wurtzite GaN, cadmium–manganese defect pair (CdGa–MnGa), charge -1, spin 2, about Cs symmetry, nucleus: Ga with 4 N at 1.92 to 1.96 Å, 3.2 Å from the atom with the most spin, mean of 2 alike by HSE06 (remark: the isotropic part lacks core polarization) → ⁶⁹Ga principal hyperfine coupling constant (smallest in magnitude) 11.4 MHz, ⁶⁹Ga principal hyperfine coupling constant (second largest in magnitude) 12.4 MHz, ⁶⁹Ga principal hyperfine coupling constant (largest in magnitude) 14.6 MHz
beta-Ga2O3 (C2/m), tungsten incorporated on the gallium sublattice (WGa), charge +1, spin 1, on the Ga site with 6 O at a mean 2.00 Å, about C1 symmetry, nucleus: Ga with 6 O at 1.91 to 2.14 Å, 3.16 Å from the atom with the most spin by HSE06 (remark: the isotropic part lacks core polarization) → ⁶⁹Ga principal hyperfine coupling constant (smallest in magnitude) 71.4 MHz, ⁶⁹Ga principal hyperfine coupling constant (second largest in magnitude) 71.7 MHz, ⁶⁹Ga principal hyperfine coupling constant (largest in magnitude) 75.5 MHz